Relaxed structures from a DFT study of N on O's site near the interface of Al2O3 on GaN(0001)

They can include metastable forms and reference structures, such as a clean host or a free molecule. Learned potentials proposed many of the starting structures, and made any amorphous part.

A periodic cell (Al52Ga75H4N76O78, charge +1), relaxed in r2SCAN:
285
Lattice="11.4785 0 0 -0.4415 11.47 0 -0.3313 -0.3754 23.6772" pbc="T T T"
N 0.792 10.091 0.037
N 8.735 2.459 0.111
N 2.528 4.004 0.099
N 10.946 4.797 0.093
N 7.858 5.503 0.051
N 6.537 0.176 0.236
N 0.333 1.691 0.189
N 4.749 6.266 0.168
N 6.961 8.554 0.156
N 3.905 9.367 0.194
N 1.684 7.066 0.253
N 10.04 7.839 0.3
N 9.149 10.886 0.298
Ga 5.155 1.488 0.672
Ga 2.156 2.193 0.7
Ga 10.472 3.025 0.744
Ga 7.352 3.743 0.667
Ga 2.54 10.629 0.739
Ga 8.298 0.738 0.848
Ga 4.311 4.474 0.753
Ga 1.211 5.246 0.782
Ga 9.577 6.006 0.79
Ga 6.551 6.752 0.771
Ga 3.48 7.574 0.811
Ga 0.34 8.362 0.827
Ga 5.668 9.831 0.823
Ga 10.963 11.341 0.79
Ga 8.68 9.082 0.889
N 5.183 1.449 2.671
N 2.111 2.207 2.677
N 10.502 2.982 2.711
N 7.395 3.736 2.679
N 4.307 4.498 2.721
N 1.225 5.271 2.736
N 6.528 6.796 2.737
N 2.539 10.63 2.711
N 10.953 11.383 2.74
N 8.286 0.701 2.781
N 9.613 6.023 2.752
N 3.437 7.57 2.755
N 0.354 8.339 2.769
N 8.721 9.098 2.816
N 5.648 9.864 2.765
Ga 3.432 0.942 3.343
Ga 5.642 3.221 3.333
Ga 6.508 0.193 3.368
Ga 0.352 1.707 3.352
Ga 8.731 2.494 3.364
Ga 2.546 3.984 3.354
Ga 10.943 4.756 3.379
Ga 7.843 5.506 3.355
Ga 4.763 6.28 3.358
Ga 1.672 7.049 3.387
Ga 10.061 7.809 3.385
Ga 6.956 8.576 3.406
Ga 3.869 9.364 3.368
Ga 0.795 10.12 3.4
Ga 9.18 10.893 3.394
N 6.515 0.194 5.321
N 3.422 0.948 5.307
N 0.346 1.706 5.316
N 8.74 2.481 5.326
N 5.641 3.234 5.299
N 2.538 3.995 5.319
N 10.942 4.76 5.338
N 7.847 5.528 5.312
N 4.757 6.301 5.314
N 1.662 7.053 5.34
N 10.062 7.82 5.339
N 3.864 9.369 5.324
N 0.783 10.119 5.347
N 9.183 10.895 5.346
N 6.964 8.6 5.35
Ga 4.311 4.512 5.927
Ga 6.528 6.808 5.949
Ga 11.388 -0.068 5.99
Ga 8.285 0.694 5.962
Ga 5.182 1.46 5.953
Ga 2.1 2.215 5.973
Ga 10.507 2.977 5.977
Ga 7.405 3.75 5.95
Ga 1.222 5.273 5.987
Ga 9.61 6.037 5.961
Ga 3.428 7.581 5.95
Ga 0.342 8.335 5.986
Ga 8.743 9.106 5.971
Ga 5.63 9.883 5.961
Ga 2.542 10.643 5.977
N -0.076 -0.074 7.947
N 8.287 0.683 7.917
N 5.172 1.465 7.905
N 2.095 2.219 7.939
N 10.519 2.969 7.939
N 7.415 3.754 7.901
N 4.315 4.527 7.876
N 9.607 6.037 7.91
N 6.541 6.83 7.893
N 3.425 7.591 7.899
N 0.347 8.331 7.94
N 8.764 9.109 7.92
N 5.629 9.897 7.909
N 2.533 10.648 7.929
N 1.218 5.276 7.96
Ga 8.739 2.464 8.539
Ga 5.639 3.249 8.504
Ga 2.573 3.996 8.546
Ga 4.769 6.32 8.487
Ga 6.979 8.633 8.515
Ga 3.863 9.378 8.544
Ga 6.51 0.214 8.563
Ga 3.418 0.95 8.588
Ga 0.348 1.689 8.63
Ga 10.904 4.766 8.578
Ga 7.846 5.544 8.553
Ga 1.677 7.073 8.576
Ga 10.063 7.803 8.582
Ga 0.787 10.103 8.611
Ga 9.194 10.897 8.578
N 5.639 3.269 10.438
N 4.785 6.346 10.41
N 6.99 8.689 10.443
N 6.476 0.264 10.521
N 8.742 2.466 10.473
N 2.608 4.001 10.514
N 10.871 4.771 10.55
N 7.816 5.552 10.509
N 10.065 7.776 10.529
N 3.852 9.395 10.485
N 9.218 10.914 10.522
N 3.389 0.961 10.558
N 0.345 1.668 10.632
N 1.696 7.055 10.559
N 0.799 10.054 10.572
Ga 7.41 3.742 11.039
Ga 1.222 5.243 11.005
Ga 5.139 1.543 11.141
Ga 10.469 2.96 11.145
Ga 4.391 4.586 11.068
Ga 6.521 6.89 11.072
Ga 3.485 7.607 11.095
Ga 8.773 9.135 11.09
Ga 5.631 9.929 11.079
Ga 8.281 0.689 11.184
Ga 2.099 2.254 11.208
Ga 0.33 8.276 11.235
Ga 2.536 10.631 11.207
Ga -0.073 -0.166 11.304
Ga 9.531 6.05 11.288
H 8.292 0.624 12.715
O 1.083 5.036 12.827
O 6.612 7.417 12.825
O 7.365 3.383 12.864
O 4.863 4.817 12.893
O 3.908 7.505 12.888
O 9.08 9.016 12.913
O 5.342 9.969 12.895
O 4.75 2.075 12.954
O 1.895 2.486 13.117
O 10.417 3.013 13.063
O 9.007 6.162 13.118
O 0.214 7.944 13.125
O -0.236 10.786 13.1
O 2.587 10.878 13.082
Al 8.171 7.713 13.673
Al 5.728 3.421 13.752
Al 0.522 3.6 13.807
Al 5.34 8.358 13.83
Al 8.771 2.909 13.903
Al 4.058 6.047 13.923
Al 0.812 6.451 13.887
Al 4.17 10.794 13.981
Al 3.343 2.216 14.117
Al 10.578 9.26 14.056
Al 1.141 11.226 14.319
O 8.687 1.328 14.739
O -0.365 5.446 14.756
N 2.432 6.233 14.767
Al 9.336 5.769 14.926
O 6.984 8.63 14.869
O 5.543 0.472 14.953
O 4.171 3.588 14.968
O 5.158 6.846 15.023
O 4.242 9.354 15.004
O 9.595 7.671 15.098
O 3.096 0.766 15.153
O 0.438 0.876 15.177
O 6.716 2.971 15.213
O 9.037 4.019 15.198
O 0.743 9.713 15.239
O 9.479 10.261 15.221
Al 10.169 0.513 15.381
O 0.871 3.427 15.54
Al 7.051 1.143 15.572
O 7.53 5.918 15.65
Al 8.013 9.617 15.963
Al 6.536 7.314 16.149
Al 7.506 4.204 16.321
Al 4.511 0.828 16.496
Al -0.119 4.807 16.472
O 7.274 11.077 16.546
Al 2.339 6.401 16.599
Al 0.554 1.995 16.684
Al 4.349 3.938 16.716
Al 4.021 9.093 16.696
O 10.307 1.344 16.906
O 9.737 5.765 16.95
O 2.499 8.167 16.879
Al 0.984 9.196 16.9
Al 9.648 7.544 17.038
O 0.735 6.169 17.109
O 7.988 8.242 17.104
O 6.155 1.41 17.172
O 3.82 2.345 17.268
O 5.307 8.005 17.348
O 5.934 4.496 17.353
O 10.801 8.856 17.42
O 3.954 10.729 17.432
O 3.279 5.174 17.465
O -0.214 3.469 17.684
O 8.491 3.769 17.806
Al 7.165 0.362 18.07
O 1.511 1.395 18.117
Al 9.614 2.45 18.085
O 1.57 9.886 18.488
Al 9.083 5.319 18.689
O 8.488 1.177 18.792
Al 3.266 2.312 18.942
O 9.727 7.193 18.992
Al 5.07 7.657 19.075
Al 10.27 9.273 19.104
Al 1.513 -0.009 19.226
Al 5.893 4.625 19.175
O 5.897 10.785 19.227
Al 4.081 10.652 19.346
O -0.638 10.99 19.305
O 2.103 3.656 19.367
Al 2.932 5.287 19.39
O 3.746 8.808 19.403
O 8.676 10.089 19.353
Al 0.275 3.432 19.472
O 4.657 5.998 19.461
O 1.703 6.635 19.514
O 3.393 0.608 19.604
O 10.557 2.129 19.622
O 10.645 4.913 19.632
Al 9.846 0.459 19.703
O 4.789 3.273 19.662
O 7.53 5.205 19.697
Al 1.944 8.441 19.653
Al -0.171 6.644 19.812
O 6.495 8.087 19.942
Al 7.1 9.684 19.866
O 0.12 8.5 20.072
O 1.57 -0.266 21.146
O 3.049 5.11 21.32
O 3.979 10.619 21.321
O 9.29 0.599 21.435
O 6.708 2.059 21.358
O 0.542 3.593 21.365
Al 5.227 2.937 21.535
O 2.04 8.667 21.474
O 3.413 2.279 21.576
O 8.932 3.849 21.598
O 5.808 4.756 21.551
Al 7.596 5.127 21.628
O 10.825 6.362 21.589
O 7.226 9.75 21.641
Al 3.168 0.456 21.668
O 8.026 6.915 21.731
O 10.024 9.264 21.749
Al 10.593 4.543 21.841
O 4.826 7.642 21.751
Al 0.468 9.594 21.753
Al 8.334 2.12 21.886
Al 2.239 3.627 21.884
Al 6.63 8.06 21.883
Al 4.481 5.889 21.969
Al 3.664 9.006 22.013
Al 9.634 7.529 22.145
Al 8.748 10.46 22.156
H -0.012 1.298 22.844
H 6.24 -0.223 22.891
H 1.339 6.72 22.909
N 3.092 0.509 23.657
N 5.259 2.867 23.665

A periodic cell (Al52Ga75H4N76O78, charge +1), relaxed in r2SCAN:
285
Lattice="11.4785 0 0 -0.4415 11.47 0 -0.3313 -0.3754 23.6772" pbc="T T T"
N 0.775 10.075 0.047
N 8.714 2.435 0.134
N 2.497 4.008 0.08
N 10.927 4.779 0.11
N 7.827 5.474 0.052
N 6.513 0.153 0.237
N 0.313 1.678 0.192
N 4.718 6.257 0.175
N 6.932 8.534 0.153
N 3.869 9.342 0.177
N 1.653 7.053 0.257
N 10.016 7.812 0.309
N 9.13 10.872 0.289
Ga 5.132 1.462 0.681
Ga 2.134 2.192 0.697
Ga 7.328 3.714 0.692
Ga 10.453 3.002 0.765
Ga 4.282 4.457 0.756
Ga 1.191 5.235 0.799
Ga 9.55 5.982 0.807
Ga 6.526 6.732 0.78
Ga 3.448 7.558 0.826
Ga 0.313 8.345 0.84
Ga 5.636 9.809 0.819
Ga 2.52 10.611 0.751
Ga 10.943 11.326 0.799
Ga 8.275 0.709 0.859
Ga 8.656 9.069 0.89
N 5.167 1.426 2.67
N 2.093 2.192 2.672
N 10.484 2.963 2.72
N 7.376 3.715 2.688
N 4.288 4.478 2.72
N 1.205 5.253 2.746
N 6.51 6.772 2.739
N 2.523 10.607 2.714
N 10.934 11.363 2.743
N 8.268 0.675 2.786
N 9.589 6 2.76
N 3.417 7.549 2.763
N 0.332 8.318 2.777
N 8.7 9.076 2.814
N 5.627 9.837 2.759
Ga 3.412 0.923 3.336
Ga 5.62 3.2 3.333
Ga 6.489 0.166 3.365
Ga 0.334 1.688 3.352
Ga 8.711 2.469 3.367
Ga 2.528 3.967 3.356
Ga 10.922 4.737 3.386
Ga 7.82 5.486 3.368
Ga 4.744 6.26 3.362
Ga 1.652 7.032 3.395
Ga 10.035 7.788 3.391
Ga 6.934 8.553 3.407
Ga 3.851 9.343 3.374
Ga 0.776 10.101 3.399
Ga 9.161 10.868 3.398
N 6.507 0.159 5.318
N 3.411 0.92 5.298
N 0.331 1.682 5.314
N 8.731 2.454 5.327
N 5.631 3.206 5.298
N 2.529 3.972 5.321
N 10.93 4.737 5.344
N 7.835 5.504 5.327
N 4.75 6.276 5.322
N 1.653 7.031 5.347
N 10.044 7.793 5.348
N 3.857 9.341 5.329
N 0.77 10.095 5.345
N 6.951 8.568 5.355
N 9.171 10.862 5.35
Ga 5.176 1.425 5.935
Ga 7.397 3.718 5.944
Ga 4.307 4.484 5.921
Ga 11.376 -0.095 5.982
Ga 8.277 0.666 5.953
Ga 2.091 2.185 5.954
Ga 10.496 2.953 5.976
Ga 1.212 5.248 5.978
Ga 9.601 6.008 5.968
Ga 6.518 6.781 5.964
Ga 3.424 7.553 5.951
Ga 0.329 8.31 5.975
Ga 8.726 9.077 5.977
Ga 5.625 9.85 5.962
Ga 2.533 10.613 5.963
N -0.086 -0.102 7.944
N 8.288 0.656 7.908
N 5.175 1.419 7.885
N 2.089 2.182 7.916
N 10.51 2.95 7.946
N 7.413 3.717 7.898
N 4.319 4.494 7.876
N 9.607 6.006 7.929
N 6.535 6.797 7.927
N 3.428 7.562 7.91
N 0.334 8.307 7.932
N 8.742 9.078 7.939
N 5.633 9.856 7.918
N 2.528 10.612 7.916
N 1.215 5.253 7.957
Ga 6.517 0.176 8.549
Ga 8.732 2.431 8.539
Ga 5.639 3.197 8.477
Ga 2.566 3.958 8.503
Ga 7.844 5.497 8.547
Ga 4.758 6.283 8.496
Ga 1.67 7.056 8.548
Ga 6.966 8.602 8.546
Ga 3.863 9.358 8.539
Ga 3.418 0.917 8.554
Ga 0.341 1.667 8.605
Ga 10.913 4.74 8.586
Ga 10.055 7.784 8.57
Ga 0.782 10.078 8.588
Ga 9.183 10.871 8.569
N 5.644 3.192 10.408
N 6.511 0.207 10.496
N 3.402 0.921 10.511
N 8.735 2.428 10.482
N 2.606 3.95 10.462
N 7.826 5.494 10.52
N 4.771 6.298 10.455
N 1.695 7.054 10.535
N 10.059 7.763 10.527
N 6.973 8.641 10.528
N 3.856 9.384 10.485
N 9.212 10.881 10.519
N 0.341 1.652 10.61
N 10.915 4.749 10.59
N 0.793 10.029 10.558
Ga 4.379 4.484 10.995
Ga 1.282 5.236 10.976
Ga 6.543 6.834 11.02
Ga 5.168 1.459 11.119
Ga 10.453 2.927 11.137
Ga 7.386 3.679 11.06
Ga 3.471 7.609 11.077
Ga 8.778 9.114 11.098
Ga 5.61 9.923 11.127
Ga -0.072 -0.169 11.238
Ga 8.283 0.651 11.211
Ga 2.124 2.199 11.159
Ga 0.327 8.252 11.203
Ga 2.527 10.618 11.19
Ga 9.55 6.026 11.255
H 8.312 0.542 12.747
O 4.95 4.602 12.818
O 1.465 5.13 12.818
O 7.311 3.287 12.878
O 6.464 7.112 12.945
O 3.868 7.564 12.898
O 5.278 10.109 12.947
O 4.908 1.665 12.97
O 1.86 2.476 13.02
O 8.998 8.993 12.951
O 2.529 10.918 13.043
O 10.379 3.058 13.076
O 9.082 6.218 13.076
O -0.257 10.83 13.056
O 0.186 7.914 13.159
Al 4.931 6.221 13.42
Al 0.562 3.665 13.621
Al 8.072 7.669 13.704
Al 5.642 3.154 13.786
Al 0.9 6.44 13.847
Al 4.572 -0.168 13.901
Al 8.704 3.111 13.962
Al 5.089 8.666 14.033
Al 10.569 9.389 13.969
Al 1.165 11.223 14.267
O -0.258 5.107 14.443
Al 2.797 2.467 14.556
O 8.725 1.544 14.822
Al 9.679 5.85 14.83
O 6.85 8.657 14.931
O 4.171 3.497 14.972
O 5.623 0.583 15.119
O 3.117 0.793 15.132
O 8.672 4.469 15.106
N 4.672 6.829 15.111
O 9.253 7.573 15.134
O 4.096 9.695 15.069
O 9.47 10.376 15.142
O 0.497 0.903 15.18
O 0.699 9.715 15.177
O 6.684 3.074 15.313
O 1.337 3.333 15.308
Al 10.204 0.646 15.353
O 1.633 6.221 15.438
O 5.931 6.203 15.646
Al 7.096 1.317 15.7
Al 7.975 9.782 15.86
Al 0.46 4.952 16.213
Al 3.141 6.619 16.22
Al 7.423 4.399 16.472
O 7.782 -0.23 16.555
Al 4.575 0.904 16.573
O 10.547 6.02 16.582
Al 6.776 7.476 16.605
Al 0.674 2.054 16.703
Al 4.416 3.94 16.708
O 10.391 1.575 16.841
O 2.585 8.215 16.83
Al 0.993 9.156 16.818
Al 4.03 9.288 16.753
Al 9.533 7.458 17.04
O 7.916 6.14 17.155
O 8.073 8.63 17.177
O 6.185 1.498 17.325
O 3.801 2.385 17.287
O 3.278 5.233 17.325
O 10.821 8.754 17.344
O 5.295 8.158 17.436
O 0.301 3.701 17.486
O 5.921 4.36 17.533
O 3.976 10.852 17.558
O 8.633 3.833 17.726
Al 7.171 0.372 18.131
O 1.583 1.393 18.107
Al 9.541 2.437 18.088
O 1.533 9.862 18.42
Al 8.866 5.391 18.688
O 8.529 1.172 18.819
O 9.623 7.127 18.899
Al 3.278 2.323 18.986
Al 10.299 9.351 18.97
Al 1.554 -0.017 19.191
Al 5.011 7.694 19.157
O -0.615 11.055 19.162
Al 5.825 4.586 19.316
Al 2.873 5.353 19.329
O 1.559 6.632 19.282
O 5.936 10.763 19.274
Al 0.305 3.563 19.358
O 2.151 3.701 19.369
O 4.59 6.01 19.416
O 3.684 8.837 19.443
O 8.742 10.119 19.443
Al 4.107 10.683 19.445
O 10.64 2.203 19.465
O 10.582 4.931 19.466
Al 1.859 8.438 19.601
Al 9.917 0.505 19.722
O 3.372 0.608 19.659
O 4.765 3.207 19.745
O 7.475 5.098 19.804
Al -0.308 6.637 19.769
O 6.506 8.061 19.929
Al 7.155 9.644 19.863
O 0.029 8.491 20.005
O 1.528 -0.309 21.121
O 0.516 3.659 21.291
O 2.965 5.201 21.294
O 9.355 0.629 21.439
O 6.701 2.045 21.383
O 1.972 8.608 21.433
O 3.942 10.611 21.356
O 10.75 6.328 21.538
O 3.345 2.283 21.603
Al 5.198 2.894 21.602
O 8.931 3.815 21.618
O 5.735 4.749 21.55
O 7.239 9.729 21.637
Al 3.109 0.457 21.695
Al 7.562 5.088 21.69
O 7.996 6.892 21.738
O 4.797 7.636 21.707
O 10.03 9.24 21.79
Al 0.43 9.569 21.779
Al 8.322 2.108 21.928
Al 2.202 3.671 21.858
Al 10.568 4.518 21.885
Al 6.614 8.049 21.901
Al 4.422 5.891 21.994
Al 3.601 8.977 21.999
Al 8.76 10.458 22.144
Al 9.601 7.511 22.164
H -0.044 1.282 22.848
H 6.219 -0.244 22.892
H 1.319 6.702 22.913
N 3.06 0.494 23.662
N 5.231 2.845 23.671

A periodic cell (Al52Ga75H4N76O78, charge +1), relaxed in r2SCAN:
285
Lattice="11.4785 0 0 -0.4415 11.47 0 -0.3313 -0.3754 23.6772" pbc="T T T"
N 8.731 2.463 0.126
N 2.521 4.03 0.088
N 10.95 4.808 0.102
N 7.849 5.505 0.058
N 0.79 10.113 0.058
N 6.526 0.18 0.236
N 0.329 1.704 0.198
N 4.74 6.286 0.15
N 6.952 8.573 0.151
N 3.879 9.377 0.173
N 1.669 7.079 0.257
N 10.035 7.851 0.316
N 9.147 10.909 0.299
Ga 5.147 1.492 0.684
Ga 2.148 2.219 0.71
Ga 7.346 3.741 0.697
Ga 10.47 3.031 0.766
Ga 4.308 4.488 0.752
Ga 1.211 5.258 0.805
Ga 9.576 6.013 0.81
Ga 6.539 6.766 0.776
Ga 3.467 7.582 0.817
Ga 0.335 8.373 0.85
Ga 5.646 9.835 0.822
Ga 2.536 10.642 0.761
Ga 10.958 11.357 0.82
Ga 8.284 0.739 0.867
Ga 8.67 9.1 0.9
N 5.171 1.435 2.67
N 2.099 2.201 2.679
N 10.49 2.973 2.72
N 7.384 3.725 2.687
N 4.297 4.489 2.715
N 1.212 5.261 2.748
N 6.516 6.782 2.733
N 2.529 10.615 2.718
N 8.272 0.685 2.79
N 9.599 6.01 2.759
N 3.424 7.556 2.756
N 0.34 8.326 2.782
N 8.706 9.084 2.819
N 5.631 9.844 2.76
N 10.941 11.371 2.755
Ga 3.416 0.929 3.345
Ga 5.625 3.208 3.336
Ga 6.491 0.17 3.371
Ga 0.338 1.697 3.362
Ga 8.717 2.478 3.373
Ga 2.537 3.975 3.361
Ga 10.929 4.745 3.395
Ga 7.827 5.496 3.368
Ga 4.75 6.268 3.365
Ga 1.66 7.037 3.401
Ga 10.042 7.796 3.402
Ga 6.938 8.559 3.413
Ga 3.856 9.346 3.379
Ga 0.783 10.105 3.412
Ga 9.164 10.874 3.407
N 6.501 0.14 5.32
N 3.404 0.905 5.303
N 0.326 1.671 5.32
N 8.727 2.445 5.328
N 5.626 3.195 5.298
N 2.524 3.962 5.323
N 7.831 5.494 5.323
N 4.744 6.264 5.321
N 3.852 9.325 5.33
N 10.925 4.729 5.35
N 1.647 7.018 5.351
N 10.04 7.78 5.357
N 6.945 8.553 5.357
N 0.768 10.078 5.354
N 9.166 10.845 5.353
Ga 8.273 0.651 5.949
Ga 5.17 1.409 5.933
Ga 7.393 3.711 5.947
Ga 4.3 4.473 5.93
Ga 2.087 2.174 5.96
Ga 10.492 2.943 5.983
Ga 1.207 5.236 5.993
Ga 9.592 5.994 5.983
Ga 6.511 6.764 5.97
Ga 3.416 7.538 5.96
Ga 0.324 8.293 5.994
Ga 8.717 9.058 5.99
Ga 5.616 9.827 5.975
Ga 2.53 10.593 5.976
Ga 10.93 11.357 5.984
N 8.277 0.621 7.896
N 5.16 1.381 7.876
N 2.076 2.155 7.92
N 10.501 2.923 7.949
N 7.4 3.694 7.897
N 4.301 4.466 7.881
N 9.583 5.973 7.944
N 6.516 6.758 7.925
N 3.407 7.526 7.911
N 5.61 9.806 7.931
N 2.515 10.569 7.929
N -0.542 11.328 7.938
N 1.2 5.223 7.972
N 0.318 8.268 7.951
N 8.719 9.037 7.951
Ga 6.506 0.131 8.526
Ga 3.4 0.88 8.549
Ga 8.716 2.398 8.522
Ga 5.624 3.163 8.464
Ga 2.551 3.93 8.525
Ga 4.739 6.258 8.512
Ga 0.326 1.623 8.598
Ga 10.895 4.715 8.603
Ga 7.817 5.471 8.577
Ga 1.661 7.022 8.58
Ga 10.034 7.745 8.593
Ga 6.943 8.544 8.572
Ga 3.837 9.303 8.571
Ga 0.763 10.043 8.602
Ga 9.168 10.832 8.567
N 5.626 3.13 10.383
N 6.499 0.139 10.463
N 3.372 0.867 10.503
N 8.719 2.377 10.456
N 2.587 3.91 10.491
N 4.736 6.263 10.453
N 3.815 9.296 10.528
N 9.185 10.82 10.509
N 0.316 1.58 10.588
N 10.885 4.711 10.614
N 7.779 5.454 10.556
N 1.679 7.006 10.565
N 10.026 7.707 10.552
N 6.934 8.553 10.551
N 0.763 9.983 10.569
Ga 7.364 3.623 11.046
Ga 4.385 4.45 10.997
Ga 1.258 5.195 11.014
Ga 5.153 1.387 11.063
Ga 2.087 2.147 11.15
Ga 10.445 2.867 11.089
Ga 6.466 6.76 11.144
Ga 8.732 9.059 11.101
Ga 5.589 9.861 11.096
Ga 8.263 0.599 11.183
Ga 3.452 7.513 11.186
Ga 0.302 8.206 11.217
Ga 2.499 10.566 11.195
Ga 9.496 5.983 11.298
Ga -0.554 11.231 11.267
H 8.313 0.488 12.716
O 5.18 4.598 12.697
O 7.36 3.129 12.846
O 4.959 1.533 12.909
O 1.394 5.104 12.869
O 8.908 8.948 12.941
O 5.223 10.037 12.901
O 1.718 2.411 12.991
O 10.384 2.96 13.024
O 3.815 7.357 13.047
O 8.918 6.142 13.137
O 6.342 7.112 13.071
O 0.158 7.869 13.129
O -0.348 10.71 13.089
O 2.479 10.897 13.054
Al 5.668 3.066 13.646
Al 0.476 3.668 13.614
Al 8.02 7.639 13.745
Al 4.866 5.998 13.76
Al 8.773 2.915 13.873
Al 0.792 6.415 13.894
Al 4.126 11.248 13.869
Al 5.037 8.582 13.952
Al 10.457 9.2 14.04
Al 1.08 11.104 14.239
Al 2.612 2.365 14.517
O 4.021 3.405 14.537
O -0.384 5.121 14.462
O 8.668 1.391 14.794
Al 9.434 5.76 14.895
O 6.856 8.698 14.894
O 9.554 7.7 15.038
O 4.092 9.666 15.019
O 5.6 0.536 15.104
O 8.855 4.1 15.134
N 4.204 4.819 15.071
O 0.488 0.84 15.185
O 3.103 0.79 15.165
O 0.695 9.632 15.188
O 9.447 10.322 15.227
O 6.55 3.044 15.282
O 1.239 3.306 15.301
O 4.838 7.099 15.321
Al 10.189 0.58 15.352
O 1.491 6.241 15.534
Al 7.06 1.261 15.674
O 7.505 6.086 15.773
Al 7.955 9.727 15.93
Al 3.146 6.529 16.13
Al 0.292 4.962 16.208
Al 7.421 4.327 16.29
Al 6.512 7.492 16.282
Al 4.538 0.955 16.515
O 10.292 5.924 16.633
O 7.285 11.169 16.616
Al 0.639 2.069 16.672
Al 4.035 9.304 16.713
O 10.356 1.612 16.788
Al 4.452 4.185 16.791
O 2.625 8.185 16.801
Al 1.056 9.127 16.812
Al 9.631 7.544 16.98
O 8.017 8.37 17.086
O 3.846 2.552 17.176
O 6.173 1.529 17.296
O 10.865 8.779 17.386
O 0.228 3.721 17.495
O 6.011 4.626 17.516
O 3.282 5.392 17.514
O 5.333 8.24 17.46
O 3.972 10.883 17.525
O 8.617 3.99 17.724
Al 9.545 2.539 18.017
Al 7.154 0.422 18.137
O 1.613 1.458 18.057
O 1.539 9.896 18.415
O 8.521 1.269 18.763
O 9.616 7.037 18.842
Al 3.326 2.405 18.903
Al 9.039 5.308 18.878
Al 10.371 9.486 18.965
O -0.145 -0.302 19.16
Al 1.603 0.053 19.166
Al 5.042 7.76 19.156
Al 5.876 4.685 19.341
O 1.554 6.691 19.339
O 8.752 10.164 19.326
O 5.944 10.821 19.297
O 10.617 2.271 19.425
Al 0.365 3.551 19.368
O 2.18 3.741 19.355
Al 2.891 5.424 19.354
Al 4.116 10.73 19.417
O 4.639 6.086 19.524
O 3.694 8.884 19.454
O 3.399 0.685 19.602
O 10.679 4.933 19.575
Al 1.873 8.49 19.614
Al 9.905 0.595 19.677
O 4.811 3.279 19.682
O 7.537 5.166 19.824
Al -0.277 6.699 19.793
Al 7.183 9.699 19.853
O 6.528 8.121 19.951
O 0.013 8.541 19.994
O 1.56 -0.25 21.105
O 0.556 3.629 21.31
O 2.978 5.229 21.302
O 3.943 10.669 21.338
O 9.364 0.672 21.403
O 6.729 2.089 21.354
O 1.972 8.671 21.436
O 5.773 4.781 21.538
O 10.768 6.383 21.55
O 3.407 2.327 21.596
Al 5.23 2.935 21.588
O 8.962 3.86 21.611
O 7.29 9.784 21.624
Al 3.135 0.51 21.701
Al 7.592 5.139 21.734
O 4.817 7.701 21.726
O 8.021 6.944 21.75
O 10.052 9.306 21.786
Al 0.451 9.642 21.803
Al 8.341 2.152 21.924
Al 2.239 3.691 21.875
Al 10.617 4.546 21.874
Al 6.636 8.108 21.9
Al 4.451 5.942 21.957
Al 3.613 9.032 21.994
Al 9.623 7.569 22.177
Al 8.789 10.521 22.161
H 6.234 -0.216 22.892
H -0.022 1.309 22.854
H 1.329 6.726 22.913
N 3.074 0.528 23.662
N 5.258 2.874 23.664
